Computed values

We ran rev-vdW-DF2 on RuF₅ on NH-precovered Ru(0001) (7.9 NH/nm²) (1.02 nm² of surface per periodic cell) (remark: the layer rearranges into a higher form than its reference, and a lower one may exist) and found that its shortest Ru_ads–Ru_surf distance is 2.54 Å, its nearest-neighbour F_ads–Ru_surf distance is 2.17 Å and its longest Ru–F bond in the adsorbed species is 2.07 Å.